GFN1-xTB (tight binding) run on NbMoS3Se (P3m1) finished: V/N = 17 A^3/atom
MS2 run on PtCu2Al3 (Fmm2) (remark: doubtful: it includes the strain energy of another functional's geometry) finished: E_f = -0.3 eV/atom
GGA-PBEsol run on trigonal ordered CdS0.5Te0.5 (No. 156) (remark: doubtful) finished: elastic tensor component C44 = 11.51 GPa, Poisson's ratio from the Hill-averaged bulk and shear moduli = 0.376, aggregate compressional wave velocity V_P = 3.476 km s⁻¹, polycrystalline transverse sound velocity = 1.548 km s⁻¹, elastic-constant Debye temperature T_D = 168.7 K
r²SCAN run on zinc-blende GeC (F-43m) finished: V/N = 12 A^3/atom
LDA (VWN) run on cubic SnNiCuIn (No. 216) finished: mean density of states in a window of roughly ±0.2 eV centred on E_F = 0.497 states/eV per atom, ⟨v_F⟩ = 7.241 10⁵ m/s
GGA-PBE run on TiZn2 (P63/mmc), on the lattice of TiMn2 finished: average nearest-neighbor distance ⟨d_NN⟩ = 2.479 Å, ⟨d_NN⟩ (Zn site, 6-fold coordination) = 2.387 Å
GGA-PBE run on hexagonal MgBe (No. 187), P = 8 GPa (remark: doubtful) finished: ⟨v_F⟩ = 8.715 10⁵ m/s
GGA-PBE run on trigonal Cr4VHf (No. 164) finished: lattice constant a = 4.901 Å, c-axis lattice parameter = 7.912 Å
GGA-PBE run on CaCu2O2 (I41/amd), at 20 GPa finished: V/N = 11 A^3/atom
GGA-PBE run on cubic AlCu2Ru (No. 225) finished: mean density of states in a window of roughly ±0.2 eV centred on E_F = 0.596 states/eV per atom, ⟨v_F⟩ = 3.795 10⁵ m/s
GGA-PBEsol run on orthorhombic Ta2S5 (No. 65) finished: E_f = -0.6 eV/atom
GW (G₀W₀@PBEsol) run on tetragonal barium metatitanate (No. 99), -2.4% isotropic strain within the (110) plane finished: calculated bandgap = 3.4 eV; vs expt.: BaTiO3 (P4mm): band gap 3.3 eV (n-type)
CHGNet 0.3.0 (machine-learned potential) run on cubic ordered InAs0.75P0.25 (No. 215), +0.75% uniaxial strain parallel to [001] finished: V/N = 29 A^3/atom
optB88-vdW run on monoclinic ordered Hf0.5Zr0.25Ti0.25N (No. 10), -1% isotropic strain within the (001) plane finished: mean density of states in a window of roughly ±0.2 eV centred on E_F = 0.369 states/eV per atom
GGA-PBEsol run on monoclinic Al6Cu4CoRu (No. 10), P = 3 GPa finished: V/N = 13 A^3/atom
DFT-LDA run on NbWO4 (Cmmm), -2.4% biaxial strain in the (100) plane finished: lattice constant a = 6.996 Å, cell length b = 6.831 Å, c-axis lattice parameter = 2.687 Å, crystal density = 8.815 g/cc, average nearest-neighbor distance ⟨d_NN⟩ = 1.950 Å, minimum first-shell distance around W = 1.949 Å
rev-vdW-DF2 run on hexagonal SnMoTe4 (No. 187) finished: crystal density = 7.146 g/cc, average nearest-neighbor distance ⟨d_NN⟩ = 2.912 Å, lattice constant a = 3.619 Å, c-axis lattice parameter = 14.85 Å, ⟨d_NN⟩ (Sn site, 6-fold coordination) = 3.076 Å
TPSS run on MnP-type PtGe (Pnma) finished: mean density of states in a window of roughly ±0.2 eV centred on E_F = 0.241 states/eV per atom
GGA-PBE run on tetragonal ordered SrHf0.5Ti0.5O3 (No. 87) (remark: doubtful) finished: orientationally averaged effective hole mass (harmonic average) = 1.783 mₑ
PBE+D3(BJ) run on rhombohedral diantimony tritelluride (No. 166) finished: lattice constant a = 4.273 Å, c-axis lattice parameter = 29.89 Å, crystal density = 6.601 g/cc, average nearest-neighbor distance ⟨d_NN⟩ = 3.033 Å; vs expt.: a = 4.25, c = 30.48 Å (hexagonal), density 6.5 g/cm³ (300 K)
GGA-PBEsol run on 6H-zinc monosulfide, -1.6% isotropic strain within the (0001) plane finished: perpendicular strain ε_⊥ along the (0001) normal = 1.052 %
PW91 run on ordered W0.75Mo0.25S1.75Te0.25, free-standing 2D crystal, biaxially strained in plane by -2.4% (remark: doubtful) finished: m_e* = 0.75 mₑ
PBE0@PBE run on orthorhombic ordered WS0.5Se1.5 (No. 31), -0.75% isotropic strain within the (001) plane finished: calculated E_g^dir = 2.239 eV
PBE+D3(BJ) run on monoclinic Sn2NbHfS8 (No. 8), +1% isotropic strain within the (100) plane finished: mean density of states in a window of roughly ±0.4 eV centred on E_F = 0.219 states/eV per atom, total energy per atom referenced to zero strain = 1.679 meV/atom, mean biaxial stress (tension positive) = 1.365 GPa